Task: estimate the HSE06 result for indium substituting for hafnium near the interface of amorphous HfO2 on amorphous InGaZn4O7 (d = 6.0 Å from interface 2 into a-HfO2, local coordination 6 × O) (remark: one site in one model; a metastable level; this method missed its lab check).
Answer: Et − Ev (0/-1), a-InGaZn4O7 1.28 eV, EC − Et (0/-1, a-InGaZn4O7) 1.20 eV, Et − Ev (0/-1), a-HfO2 1.12 eV and EC − Et (0/-1, a-HfO2) 4.43 eV

Task: estimate the HISS result for carbon substituting for oxygen near the interface of amorphous Al2O3 on amorphous InGaZn4O7 (z = 1.9 Å into amorphous InGaZn4O7, with z = 0 at interface 1) (remark: one site in one model; a metastable level in HSE06; includes a wider rearrangement of the stack; the same calculation in HSE06 missed its lab check).
Answer: Et − Ev (0/-1), a-InGaZn4O7 1.96 eV